Calculated properties

[DFT (PBEsol)] VNb2C3 (P4/nmm): elastic shear modulus = 212 GPa, Young's modulus E = 519 GPa
[r²SCAN+rVV10] GeTa2Te4 (P21/c): elastic shear modulus = 26 GPa, Young's modulus E = 63 GPa
[DFT (r2SCAN)] Zr2HfN3 (P-3m1): elastic shear modulus = 161 GPa, Young's modulus E = 403 GPa
[r²SCAN+rVV10] Bi2Mg5Te2 (P42/nmc): elastic shear modulus = 16 GPa, Young's modulus E = 42 GPa
[DFT (r2SCAN)] Sn2Sc8BaTe8 (Pmma): elastic shear modulus = 27 GPa, Young's modulus E = 68 GPa
[DFT (r2SCAN)] Ir2Mo (C2/c): elastic shear modulus = 204 GPa, Young's modulus E = 513 GPa
[DFT (r2SCAN)] Na12(CN2)5 (C2/m): elastic shear modulus = 18 GPa, Young's modulus E = 45 GPa
[DFT (r2SCAN)] Ir3TaLi (R-3m): elastic shear modulus = 88 GPa, Young's modulus E = 230 GPa
[r²SCAN+rVV10] Sn8In3Ir9K3 (R-3m): elastic shear modulus = 24 GPa, Young's modulus E = 62 GPa
[r²SCAN+rVV10] Sr2Sb (I4/mmm): elastic shear modulus = 23 GPa, Young's modulus E = 55 GPa
[DFT (r2SCAN)] B2 AgY: elastic shear modulus = 30 GPa, Young's modulus E = 80 GPa
[DFT (r2SCAN)] ZrN (P63/mmc): elastic shear modulus = 175 GPa, Young's modulus E = 427 GPa [experimental value: ZrN (fcc, Fm-3m): Young's modulus 510 GPa; ZrN (rock salt, Fm-3m): shear modulus 153 GPa (average shear modulus)]
[DFT (r2SCAN)] ZnNiLa (P-62m): elastic shear modulus = 23 GPa, Young's modulus E = 63 GPa
[r²SCAN+U] FeLaGe2O7 (P3221): elastic shear modulus = 35 GPa, Young's modulus E = 94 GPa
[r²SCAN+rVV10] TaAcO4 (Pnma): elastic shear modulus = 63 GPa, Young's modulus E = 160 GPa
[DFT (r2SCAN)] Ga5CoSm (P4/mmm): elastic shear modulus = 61 GPa, Young's modulus E = 151 GPa
[DFT (r2SCAN)] zinc-blende RuC: elastic shear modulus = 75 GPa, Young's modulus E = 205 GPa
[DFT (r2SCAN)] Nb15MnLaBa7O48 (P1): elastic shear modulus = 49 GPa, Young's modulus E = 127 GPa
[DFT (r2SCAN)] AlGaSr2 (R3m): elastic shear modulus = 16 GPa, Young's modulus E = 40 GPa
[DFT (r2SCAN)] V5B6 (Pmma): elastic shear modulus = 250 GPa, Young's modulus E = 582 GPa
[r²SCAN+D4] TaHf2Se6 (P-31m): elastic shear modulus = 24 GPa, Young's modulus E = 59 GPa
[DFT (r2SCAN)] Mo15HfC8 (P1): elastic shear modulus = 152 GPa, Young's modulus E = 390 GPa
[DFT (r2SCAN)] NiLi2Ge (F-43m): elastic shear modulus = 52 GPa, Young's modulus E = 128 GPa
[DFT (r2SCAN)] AlLiP2Se6 (P-31c): elastic shear modulus = 14 GPa, Young's modulus E = 33 GPa